First-principles data

[optB88-vdW//rev-vdW-DF2] decomposition of surface-bound N2H4 to surface-bound NH2NH and H on Mo(110) with 1.1 coadsorbed C6H6 per nm², slab area 1.75 × 10⁻¹⁴ cm² per cell (remark: the same calculation in rev-vdW-DF2 missed its lab check on clean surfaces' barriers; the clean surface's cell may differ in width): change in apparent activation energy relative to the clean surface, both measured from the gas phase = 0.10 eV
[RPBE//rev-vdW-DF2] reaction Ir(EtCp)(chd)* → Ir(chd)* + (EtCp)* on Ir(111) precovered with 3.7 NH per nm², 1.61 nm² cell, chd: 1,3-cyclohexadiene (remark: the layer has a lower arrangement that the search missed; the search may have missed a lower arrangement of the layer; DFT didn't follow the whole path; the saddle is mainly another motion than the bond's breaking; it binds differently on the clean surface; the clean surface's value is doubtful): change in apparent activation energy relative to the clean surface, both measured from the gas phase = 1.21 eV
[r²SCAN+rVV10//rev-vdW-DF2] the reaction Rh(acac)(cod)* → Rh(CH3C(O)CHC(CH2)O)(cod)* + H* on Rh(111) precovered with 15.9 Zn per nm², 1.57 nm² cell, acac: acetylacetonate, cod: 1,5-cyclooctadiene (remark: the same calculation in rev-vdW-DF2 missed its lab check on clean surfaces' barriers; the slab's lower magnetic state isn't used; it binds differently on the clean surface): change in apparent activation energy relative to the clean surface, both measured from the gas phase = 3.11 eV
[optB88-vdW//rev-vdW-DF2] reaction Ru(dmpd)2* → Ru(dmpd)* + dmpd* on Ru(10-15) precovered with 5.9 O per nm², 1.69 nm² cell, dmpd: 2,4-dimethylpentadienyl (remark: the same calculation in rev-vdW-DF2 missed its lab check on clean surfaces' barriers; the layer rearranges into a higher form than its reference, and a lower one may exist; the search may have missed a lower arrangement of the layer; only an estimate, as no saddle converged; it binds differently on the clean surface; DFT didn't follow the whole path; the clean surface's value is doubtful): change in apparent activation energy relative to the clean surface, both measured from the gas phase = 1.96 eV